- Bi2Sb2SeS2Te3, sheet: DFT-PBE electron band mass 0.11 m₀
- Ge2Sc2Te5 in P-3m1, no. 164: vdW-DF (remark: doubtful) electron band mass 0.55 m₀
- WO3 in P4/nmm, -3% biaxial strain in the (001) plane, other dimensions held: DFT-PBEsol (remark: doubtful) electron band mass 0.24 m₀ [measured: unstrained WO3 (P21/c): electron mass = 0.9 m_e (298 K, approximate value)]
- SSeSn in Cc, no. 9, +0.8% uniaxial strain along [010]: DFT (LDA) electron band mass 0.26 m₀
- ordered HfSn0.5Ge0.5O4 in Cmmm, no. 65, -0.75% biaxial strain in the (010) plane: DFT-PBEsol electron band mass 0.35 m₀
- Si2GeO6 in C222, +1% biaxial strain in the (100) plane: DFT-PBEsol electron band mass 0.54 m₀
- O5PV in C2/c, no. 15: WC electron band mass 0.92 m₀
- CdI2, two-dimensional (2D) nanosheet: GLLB-SC electron band mass 0.49 m₀
- LaNaO6Sn2 in I-42m, no. 121: DFT-PBEsol electron band mass 0.31 m₀
- Ba3HfO9Ti2 in P4mm, no. 99, -1% uniaxial strain along [001]: r2SCAN+rVV10 (remark: doubtful) electron band mass 0.70 m₀
- GaAlBN3 in Cm: DFT (LDA) electron band mass 0.37 m₀
- ordered AlTe0.25Se0.5S0.25 in P3m1, no. 156, +1.6% uniaxial strain along [1-100]: r2SCAN+D3(BJ) electron band mass 0.46 m₀
- BaPSe3 in P21/c, no. 14: DFT-PBE (remark: doubtful) electron band mass 1.02 m₀
- O4ScTa in P-4m2, no. 115: DFT-PBEsol (remark: doubtful) electron band mass 0.64 m₀
- BiKLi6O6 in R-3m, no. 166, +1.5% uniaxial strain along [1-100]: DFT-PBEsol electron band mass 0.49 m₀
- ordered Mg0.25Cd0.5Zn0.25O in P3m1, no. 156, -0.5% biaxial strain in the (11-20) plane: AM05 electron band mass 0.11 m₀
- Al3O6Sc in P-3m1, no. 164: DFT-PBE (remark: doubtful) electron band mass 1.94 m₀
- ordered KTa0.5Nb0.5O3 in R3m, no. 160, +2.25% biaxial strain in the (0001) plane: DFT-PBE electron band mass 0.95 m₀
- NaLiAs2Se4 in Cm: DFT (LDA) electron band mass 0.10 m₀
- ordered W0.5Mo0.5Se0.75Te1.25 in P3m1, no. 156: DFT (LDA) (remark: doubtful) electron band mass 0.46 m₀
- AgNa2O2Tl in I4mm, no. 107: DFT-PBEsol electron band mass 0.77 m₀
- AlB7N8 in Imm2, at 2 GPa: DFT (LDA) (remark: doubtful) electron band mass 1.04 m₀
- LaAgSeTe in R3m: r2SCAN+D3(BJ) (remark: doubtful: the cell's symmetry or starting geometry may have kept it from a lower structure) electron band mass 0.64 m₀
- NaInO2 in R-3m, -2% uniaxial strain along [11-20]: revPBE+D3(BJ) electron band mass 0.30 m₀
- ordered Hf0.75Zr0.25S2 in P2/m, no. 10, on the lattice of Hf3TiS8: DFT-PBE (remark: doubtful) electron band mass 0.49 m₀
- NaNbO3 in R3c, +1.5% uniaxial strain along [0001], other dimensions held: optB86b-vdW electron band mass 1.02 m₀
- InS, two-dimensional (2D) nanosheet, -0.8% uniaxial strain in its plane, at right angles to a shortest lattice vector: PBE+D2 electron band mass 0.24 m₀
- Sb4S3Se3 in P21/m, +0.5% biaxial strain in the (001) plane: r2SCAN+D3(BJ) electron band mass 0.35 m₀
- Mg8S4Se3Te in P3m1, +0.75% biaxial strain in the (0001) plane: DFT-PBE electron band mass 0.23 m₀
- InPNi2O6 in R3: DFT-PBE electron band mass 0.35 m₀
- ordered Sn0.25Ge0.75Se2 in P-4, no. 81: WC electron band mass 0.34 m₀
- β-MgCl2 in P-3m1: DFT-PBEsol electron band mass 0.37 m₀